Simulation summary

When LaRuIrAsP (space group C2221) is calculated with DFT-PBEsol (remark: doubtful: the cell and its end members may not have kept one structure), the energy relative to the composition-weighted average of LaRuIrAs₂ and LaRuIrP₂ in their I-4m2 forms is -3.561 meV atom⁻¹.